First-principles data

Formula, Symmetry, Method, Energy of formation [eV/atom]
TlNiS, P21/c, r2SCAN+rVV10, -0.3
tetragonal CoYC, P4_2/mmc, r2SCAN+rVV10, -0.4
cubic Zr3ScN, Pm-3m, DFT-r2SCAN, -0.8
MnGe2Te4, R-3m, r2SCAN+rVV10, -0.2